* Sr3MnSi2O8(01-11) (space group P-3m1), terminated by a half-occupied layer of Sr over O, from the bulk band edges: r2SCAN+U ionization energy 3.26 eV
* 4H hexagonal perovskite barium rhodate(10-11), terminated by O (out of BaO3) over Ba: r2SCAN meta-GGA work function 4.16 eV